MgCN2 [R-3m, No. 166] by RPA@r2SCAN -> ΔE relative to P63/mmc 6.35 meV/atom
BN [Fmm2, No. 42] by rVV10 -> ΔE relative to P63/mmc 1.72 meV/atom
delafossite AgAlO2 [R-3m, No. 166] by PBEsol -> ΔE relative to P63/mmc -0.03 meV/atom
RhAl3 [Pmmn, No. 59] by MS-B86bl (remark: doubtful: it includes the strain energy of another functional's geometry) -> ΔE relative to P63/mmc 59.59 meV/atom